- H-terminated Si(100)-(2×1) (one H per dimer atom), etch step (*Si)2(*SiH)Si(OCH3) + HF(g) → (*Si)2SiF(OCH3) + *SiH2 (HF breaking the Si-Si dimer bond), simulation box with 1.18 nm² in-plane area: transition-state theory on HSE06-D3(BJ)//r²SCAN+rVV10 with a ωB97M-V cluster correction (remark: r2SCAN+rVV10 missed its lab check on barriers) log10 of the reaction rate per free site in s⁻¹ from the gas phase at 1 Torr and 25 °C -18.3, log10 of the reaction rate per free site in s⁻¹ from the gas phase at 1 Torr and 250 °C -9.1, log10 of the reaction rate per free site in s⁻¹ from the gas phase at 1 Torr and 600 °C -4.1, log₁₀[k(25 °C)/s⁻¹] for reaction from the adsorbed complex -15.1, log₁₀[k(250 °C)/s⁻¹] for reaction from the adsorbed complex -3.2, log₁₀[k(600 °C)/s⁻¹] for reaction from the adsorbed complex 3.2
- amorphous InGaZnO₄ surface with an OH density of 6.9 nm⁻², reaction O-SiH2I* + H2O → O-SiH2(OH)* + HI (co-reactant's ligand exchange; following O-H* + SiH2I2 → O-SiH2I* + HI; the grafted Si is bonded to one O of the surface), slab model with a 1.16 nm² lateral cell: transition-state theory on HSE06-D3(BJ)//r²SCAN+rVV10 (remark: r2SCAN+rVV10 missed its lab check on barriers; a higher saddle may lie on the way; a lower path may exist; one patch of a glass that a learned potential made; the products lie above the transition state) log10 of the reaction rate per free site in s⁻¹ from the gas at 1 Torr and 200 °C 0.3, log10 of the reaction rate per free site in s⁻¹ from the gas at 1 Torr and 300 °C 0.4, log10 of the reaction rate per free site in s⁻¹ from the gas at 1 Torr and 400 °C 0.5, log10(k/s⁻¹) from an intermediate at 100 °C 1.0, log10(k/s⁻¹) from an intermediate at 200 °C 3.7, log10(k/s⁻¹) from an intermediate at 300 °C 5.4
- non-crystalline Si₃N₄ with surface concentrations [NH₂] = 4.3 nm⁻² and [NH] = 4.3 nm⁻², etch step (*N)2SiF2 + H2O(g) → (*N)SiF2(OH) + *NH (H2O breaking the Si-N back bond; once the site has reacted with 1 HF), central Si with r(Si–F) = 1.59, 1.61 Å and r(Si–N) = 1.73, 1.75 Å before reaction, scissile bond 1.73 Å, A_cell = 1.16 nm²: transition-state theory on HSE06-D3(BJ)//r²SCAN+rVV10 (remark: r2SCAN+rVV10 missed its lab check on barriers; its edge-sharing tetrahedra may be unusually reactive; one patch of a glass that a learned potential made; one site of one small amorphous model; the surface is metastable, as it has a lower form) log10 of the reaction rate per free site in s⁻¹ from the gas phase at 1 Torr and 25 °C -18.6, log10 of the reaction rate per free site in s⁻¹ from the gas phase at 1 Torr and 250 °C -9.9, log10 of the reaction rate per free site in s⁻¹ from the gas phase at 1 Torr and 600 °C -5.1, log₁₀[k(25 °C)/s⁻¹] for reaction from the adsorbed complex -15.5, log₁₀[k(250 °C)/s⁻¹] for reaction from the adsorbed complex -3.8, log₁₀[k(600 °C)/s⁻¹] for reaction from the adsorbed complex 2.4
- clean Ge(001)-2×1 at an in-plane strain of −1.5%, reaction SiH2Cl2(g) → SiHCl2* + H* (dissociative adsorption) at the two atoms of one dimer (bare Ge and bare Ge), slab model with a 2.48 nm² lateral cell: transition-state theory on rev-vdW-DF2//r²SCAN+rVV10 (remark: r2SCAN+rVV10 missed its lab check on barriers) log10 of the reaction rate per free site in s⁻¹ from the gas at 1 Torr and 300 °C -1.5, log10 of the reaction rate per free site in s⁻¹ from the gas at 1 Torr and 400 °C -1.1, log10 of the reaction rate per free site in s⁻¹ from the gas at 1 Torr and 500 °C -0.8, lg(k/s⁻¹), adsorbed state → TS, at 300 °C 6.3, lg(k/s⁻¹), adsorbed state → TS, at 400 °C 7.1, lg(k/s⁻¹), adsorbed state → TS, at 500 °C 7.6
- α-cristobalite SiO2(101) with 4.9 F per nm², etch step (*O)SiF3 + CF2(g) → SiF3-CF2-*O (CF2 inserting into the Si-O back bond; once the site has reacted with 2 HF), 1.63 nm² cell: transition-state theory on HSE06-D3(BJ)//r²SCAN+rVV10 with a CCSD(T) cluster correction (remark: r2SCAN+rVV10 missed its lab check on barriers) log10 of the reaction rate per free site in s⁻¹ from the gas phase at 1 Torr and 25 °C -15.9, log10 of the reaction rate per free site in s⁻¹ from the gas phase at 1 Torr and 250 °C -8.9, log10 of the reaction rate per free site in s⁻¹ from the gas phase at 1 Torr and 600 °C -5.1, log₁₀[k(25 °C)/s⁻¹] for reaction from the adsorbed complex -11.5, log₁₀[k(250 °C)/s⁻¹] for reaction from the adsorbed complex -2.0, log₁₀[k(600 °C)/s⁻¹] for reaction from the adsorbed complex 3.1
- clean (010)-oriented α-MoO₃ slab, ligand transfer O* + NbF5 → O-NbF4* + F*, which hands F to a top Mo atom (originally bonded to 6 O), periodic surface cell, 1.29 nm² in area: transition-state theory on rev-vdW-DF2//r²SCAN+rVV10 (remark: not checked against measurements; a higher saddle may lie on the way; a lower path may exist; the slab may be too thin) log10 of the reaction rate per free site (s⁻¹) from the gas at 1 Torr and 150 °C -7.5, log10 of the reaction rate per free site (s⁻¹) from the gas at 1 Torr and 250 °C -6.1, log10 of the reaction rate per free site (s⁻¹) from the gas at 1 Torr and 350 °C -5.1, log10 of the rate coefficient in s⁻¹ for crossing the activation barrier from the adsorbed state, 150 °C -0.5, log10 of the rate coefficient in s⁻¹ for crossing the activation barrier from the adsorbed state, 250 °C 1.8, log10 of the rate coefficient in s⁻¹ for crossing the activation barrier from the adsorbed state, 350 °C 3.4
- Si₀.₅Ge₀.₅(100) surface with OH on the Si atom and H on the Ge atom of every dimer, on alternating sides of the dimer row, etch step (*Ge)(*GeH)(*Si)Si(OH) + HF(g) → (*GeH)(*Si)SiF(OH) + *GeH (HF breaking the Si-Ge back bond), attack on the 2.39 Å bond of Si, initial distances to O, Si, Ge and Ge of 1.66, 2.36, 2.39 and 2.47 Å respectively, 1.22 nm² slab cell: transition-state theory on r²SCAN+rVV10 (remark: this method missed its lab check on barriers; one random arrangement of the alloy) log10 of the reaction rate per free site in s⁻¹ from the gas phase at 1 Torr and 250 °C -6.2, log10 of the reaction rate per free site in s⁻¹ from the gas phase at 1 Torr and 600 °C -2.6, log₁₀[k(25 °C)/s⁻¹] for reaction from the adsorbed complex -14.0, log₁₀[k(250 °C)/s⁻¹] for reaction from the adsorbed complex -2.6, log₁₀[k(600 °C)/s⁻¹] for reaction from the adsorbed complex 3.5
- otherwise H-covered 4H-SiC(000-1), reaction C3H8(g) → CH(CH3)2* + H* (dissociative adsorption) at two neighbouring top atoms (bare C and bare C), slab model with a 0.98 nm² lateral cell: transition-state theory on HSE06-D3(BJ)//r²SCAN+rVV10 (remark: r2SCAN+rVV10 missed its lab check on barriers; a lower path may exist; a spin crossing wasn't calculated) log10 of the reaction rate per free site in s⁻¹ from the gas at 1 Torr and 1100 °C 2.5, log10 of the reaction rate per free site in s⁻¹ from the gas at 1 Torr and 1350 °C 2.6, log10 of the reaction rate per free site in s⁻¹ from the gas at 1 Torr and 1600 °C 2.8, lg(k/s⁻¹), adsorbed state → TS, at 1100 °C 11.0
- H/GaN(0001) (adsorbed H outside the reacting site, 1 In atom in the nearest like top-layer site not bonded to it), reaction NH3(g) + CH3* → NH2* + CH4(g) (exchange with a surface group; the molecule's H atom bonds to the surface group's C atom, and the rest of the molecule stays on the surface) at a surface Ga atom, 3/4 ML H, with an H-terminated Ga neighbour, 1.05 nm² supercell: transition-state theory on r²SCAN+rVV10 (remark: not checked against measurements) log10 of the reaction rate per free site in s⁻¹ from the gas at 1 Torr and 700 °C 4.0, log10 of the reaction rate per free site in s⁻¹ from the gas at 1 Torr and 900 °C 3.7, log10 of the reaction rate per free site in s⁻¹ from the gas at 1 Torr and 1100 °C 3.5, lg(k/s⁻¹), adsorbed state → TS, at 700 °C 5.7, lg(k/s⁻¹), adsorbed state → TS, at 900 °C 6.9, lg(k/s⁻¹), adsorbed state → TS, at 1100 °C 7.8
- hydroxylated α-Al₂O₃(0001) surface (15.3 bridging OH nm⁻²), reaction O-Hf(NEtMe)3* + H2O → O-Hf(NEtMe)2(OH)* + HNEtMe (co-reactant's ligand exchange; following O-H* + Hf(NEtMe)4 → O-Hf(NEtMe)3* + HNEtMe; the grafted Hf is bonded to one O and two OH of the surface), slab model with a 1.37 nm² lateral cell: transition-state theory on r²SCAN+rVV10 (remark: this method missed its lab check on barriers) log10 of the reaction rate per free site in s⁻¹ from the gas at 1 Torr and 100 °C 0.6, log10 of the reaction rate per free site in s⁻¹ from the gas at 1 Torr and 200 °C 1.0, log10 of the reaction rate per free site in s⁻¹ from the gas at 1 Torr and 300 °C 1.3, log10 of the reaction rate per free site in s⁻¹ from the gas at 1 Torr and 400 °C 1.6, lg(k/s⁻¹), adsorbed state → TS, at 100 °C 2.7, lg(k/s⁻¹), adsorbed state → TS, at 200 °C 4.9
- fluorinated monoclinic ZrO2(-111), with 18.0 F per nm², ligand transfer F* + GeCl4 → Cl* + GeFCl3, which hands Cl to a top Zr atom (originally bonded to 5 F and 3 O), 1.33 nm² cell: transition-state theory on RPBE//r²SCAN+rVV10 (remark: r2SCAN+rVV10 missed its lab check on barriers; a higher saddle may lie on the way; the products lie above the transition state; the starting site has a lower form; the surface is metastable, as it has a lower form) log10 of the reaction rate per free site (s⁻¹) from the gas at 1 Torr and 150 °C -27.1, log10 of the reaction rate per free site (s⁻¹) from the gas at 1 Torr and 250 °C -21.8, log10 of the reaction rate per free site (s⁻¹) from the gas at 1 Torr and 350 °C -18.2
- hydroxylated monoclinic HfO₂(-111) with 2.3 terminal and 2.3 bridging OH/nm², reaction O-H* + SiH3(NSi2H6) → O-SiH3* + disilazane (first ligand exchange), slab model with a 1.31 nm² lateral cell: transition-state theory on rev-vdW-DF2//r²SCAN+rVV10 (remark: r2SCAN+rVV10 missed its lab check on barriers; other bonds change too; the products lie above the transition state) log10 of the reaction rate per free site in s⁻¹ from the gas at 1 Torr and 200 °C 3.8, log10 of the reaction rate per free site in s⁻¹ from the gas at 1 Torr and 300 °C 3.0, log10 of the reaction rate per free site in s⁻¹ from the gas at 1 Torr and 400 °C 2.4
- bare tetragonal SrTiO3(001), TiO2-ended, etch step Cl2(g) → Cl (on 1 O and 1 Ti) + Cl (on 1 Ti) (Cl2 breaking its Cl-Cl bond), 1.21 nm² cell: transition-state theory on HSE06-D3(BJ)//r²SCAN+rVV10 (remark: not checked against measurements; a lower path may exist) log10 of the reaction rate per free site (s⁻¹) from the gas at 1 Torr and 25 °C 4.7, log10 of the reaction rate per free site (s⁻¹) from the gas at 1 Torr and 250 °C 3.4, log10 of the reaction rate per free site (s⁻¹) from the gas at 1 Torr and 600 °C 2.9, log10 of the rate coefficient in s⁻¹ for crossing the activation barrier from the adsorbed state, 25 °C 5.7, log10 of the rate coefficient in s⁻¹ for crossing the activation barrier from the adsorbed state, 250 °C 8.4, log10 of the rate coefficient in s⁻¹ for crossing the activation barrier from the adsorbed state, 600 °C 9.9
- (01-12) InF₃ surface, ligand transfer F* + SiCl4 → Cl* + SiFCl3, which hands Cl to a top In atom (originally bonded to 6 F), periodic surface cell, 1.17 nm² in area: transition-state theory on RPBE//r²SCAN+rVV10 (remark: r2SCAN+rVV10 missed its lab check on barriers) log10 of the reaction rate per free site (s⁻¹) from the gas at 1 Torr and 150 °C -10.4, log10 of the reaction rate per free site (s⁻¹) from the gas at 1 Torr and 250 °C -8.2, log10 of the reaction rate per free site (s⁻¹) from the gas at 1 Torr and 350 °C -6.6